DFT results

At the r2SCAN+rVV10 level, C15H18ClNO2 in P21 shows a calculated E<sub>gap</sub> of 4.0 eV.

At the DFT-HSE06 level, Ba3MgRh2O9 in P63/mmc shows a calculated E<sub>gap</sub> of 1.2 eV.